How well do first-principles methods describe B2 RhAl?

Lattice constant a. Calculations give 3.001 Å with PBE, 2.968 Å with r2SCAN+D4, 3.015 Å with revPBE, 2.968 Å with PBE+D3, 2.968 Å with HSE06, 2.974 Å with MS2, 2.972 Å with PBEsol, 3.003 Å with LAK, 2.95 Å with LDA, 2.963 Å with r2SCAN+D3, 2.969 Å with PBE0, 2.97 Å with AM05, 2.978 Å with r2SCAN and 3.02 Å with RPBE. Experiment gives 2.981 Å (B2), 2.99 Å (CsCl type), 2.986 Å (CsCl type) and 2.98 Å (CsCl type).